r2SCAN on r2SCAN+rVV10 geometries run on (101̄0) surface of AlN with one NH₂ group bound to each outermost aluminum atom and one hydrogen atom to each outermost nitrogen atom, Br atom (no bond to the surface; accepting 4 H bonds from N) of reacted HBr (split into Br (with no bond to the surface) and H (on N)), adsorbed at an areal density of 1.08/nm² (remark: other products may be lower) finished: Bader charge on Br in the ground state = -0.76 e, QTAIM charge of Br in the presence of the core hole, including the hole's charge = 0.04 e, change in adsorbate Bader electron population from the ground state to the core-hole state (overestimates electron transfer) = 0.20
DFT (r2SCAN) run on IrSi (Pnma, #62), Br interstitial (Brᵢ), minimum-energy configuration, Br_Si plus kicked-out Si, Br coordination 6 Ir + 3 Si, off-lattice host Si finished: q_Bader(Br) = -0.17 e, Bader atomic volume of bromine = 16.9 Å^3
r2SCAN on r2SCAN+rVV10 geometries run on adsorbate-free β-Si₃N₄(101̄0), Br atom (bonded to H, and to Si of the surface) of intact adsorbed HBr, adsorbed at an areal density of 0.76/nm² (remark: at best metastable, as a reacted form is lower) finished: Bader charge on Br in the ground state = -0.17 e
DFT (r2SCAN) run on Ta (Im3̄m, #229), vacancy-trapped bromine, Br coordinated by 11 Ta finished: q_Bader(Br) = -0.85 e, Bader atomic volume of bromine = 19.9 Å^3
r2SCAN on r2SCAN+rVV10 geometries run on amorphous HfO₂ bearing 6.7 OH groups per square nanometer, Br atom (in Br3Si; bonded to Si; one of 3 alike) of reacted SiBr4 (split into Br3Si (on O) and Br (on Hf)), adsorbed at an areal density of 0.84/nm² (remark: one small patch, and a learned potential made the glass; other products may be lower) finished: Bader charge on Br in the ground state = -0.67 e, QTAIM charge of Br in the presence of the core hole, including the hole's charge = 0.07 e, change in adsorbate Bader electron population from the ground state to the core-hole state (overestimates electron transfer) = 0.14, full span of initial-state Br 3d5/2 XPS shifts within the set of like atoms (highest − lowest) = 0.17 eV